* orthorhombic CaMg$_{6}$Cu$_{6}$(011) surface in Immm, no. 71: DFT (r2SCAN) (remark: on the CaCu2 side of (011), nearest to Ca and Cu) activation barrier E$_{a}$ for NH$_{3}$(ads) dissociation calculated with the r2SCAN functional 0.91 eV, r²SCAN transition state energy for dissociative chemisorption of NH$_{3}$ -0.01 eV
* Ca2ZnGa in Pmc21, (011) surface: DFT (r2SCAN) (remark: on the second side of (011), N next to Ca, H to Ca and Ga) activation barrier E$_{a}$ for NH$_{3}$(ads) dissociation calculated with the r2SCAN functional 0.75 eV, r²SCAN transition state energy for dissociative chemisorption of NH$_{3}$ -0.11 eV, final-state energy for NH$_{3}$ dissociation onto adjacent sites (r2SCAN) -1.66 eV
* orthorhombic ThGeO(130) surface in Cmcm, no. 63: DFT (r2SCAN) (remark: on (130), N next to Th, H to Ge and Th) activation barrier E$_{a}$ for NH$_{3}$(ads) dissociation calculated with the r2SCAN functional 0.87 eV, r²SCAN transition state energy for dissociative chemisorption of NH$_{3}$ -0.09 eV
* La2CoCuGe2N2 in P-4m2, (111) surface: DFT (r2SCAN) (remark: on (111), nearest to N) activation barrier E$_{a}$ for NH$_{3}$(ads) dissociation calculated with the r2SCAN functional 0.68 eV, r²SCAN transition state energy for dissociative chemisorption of NH$_{3}$ -0.15 eV
* rhombohedral Y$_{2}$Mg$_{2}$Si$_{2}$Te(11-20) surface in R3m, no. 160: DFT (r2SCAN) (remark: on (11−20), N next to Y, H to Si and Y) activation barrier E$_{a}$ for NH$_{3}$(ads) dissociation calculated with the r2SCAN functional 1.05 eV, r²SCAN transition state energy for dissociative chemisorption of NH$_{3}$ -0.26 eV
* orthorhombic YCu$_{6}$Ga$_{6}$(001) surface in Immm, no. 71: DFT (r2SCAN) (remark: on the YCu2Ga2 side of (001), nearest to Cu and Y) activation barrier E$_{a}$ for NH$_{3}$(ads) dissociation calculated with the r2SCAN functional 1.04 eV, r²SCAN transition state energy for dissociative chemisorption of NH$_{3}$ -0.07 eV
* InAlBi2 in I-42d, (102) surface: DFT (r2SCAN) (remark: on (102), N next to Al, H to Bi) activation barrier E$_{a}$ for NH$_{3}$(ads) dissociation calculated with the r2SCAN functional 1.60 eV, kinetic barrier to dissociative adsorption of NH$_{3}$ gas with the r2SCAN meta-GGA 0.32 eV, final-state energy for NH$_{3}$ dissociation onto adjacent sites (r2SCAN) -0.28 eV, r²SCAN transition state energy for dissociative chemisorption of NH$_{3}$ 0.32 eV
* tetragonal Y$_{5}$CSe$_{4}$(001) surface in I4/m, no. 87: DFT (r2SCAN) (remark: on (001), N next to Y, H to C and Y) activation barrier E$_{a}$ for NH$_{3}$(ads) dissociation calculated with the r2SCAN functional 0.67 eV, r²SCAN transition state energy for dissociative chemisorption of NH$_{3}$ -0.25 eV
* tetragonal Mn$_{5}$Si$_{2}$(110) surface in P4$_{1}$2$_{1}$2, no. 92: DFT (r2SCAN) (remark: on (110), next to Mn) activation barrier E$_{a}$ for NH$_{3}$(ads) dissociation calculated with the r2SCAN functional 1.13 eV, kinetic barrier to dissociative adsorption of NH$_{3}$ gas with the r2SCAN meta-GGA 0.13 eV, final-state energy for NH$_{3}$ dissociation onto adjacent sites (r2SCAN) -1.00 eV, r²SCAN transition state energy for dissociative chemisorption of NH$_{3}$ 0.13 eV
* LuMgNi4 in F-43m, (111) surface: DFT (r2SCAN) (remark: on the second side of (111), nearest to Ni) activation barrier E$_{a}$ for NH$_{3}$(ads) dissociation calculated with the r2SCAN functional 0.20 eV, r²SCAN transition state energy for dissociative chemisorption of NH$_{3}$ -0.9 eV, final-state energy for NH$_{3}$ dissociation onto adjacent sites (r2SCAN) -2.23 eV
* TaWB2 in P21/m, (210) surface: DFT (r2SCAN) (remark: on (210), N next to Ta, H to B and Ta) activation barrier E$_{a}$ for NH$_{3}$(ads) dissociation calculated with the r2SCAN functional 1.26 eV, r²SCAN transition state energy for dissociative chemisorption of NH$_{3}$ -0.22 eV
* hexagonal VAs(10-10) surface in P6$_{3}$/mmc, no. 194: DFT (r2SCAN) (remark: on (10−10), N next to V, H to As and V) activation barrier E$_{a}$ for NH$_{3}$(ads) dissociation calculated with the r2SCAN functional 1.02 eV, r²SCAN transition state energy for dissociative chemisorption of NH$_{3}$ -0.17 eV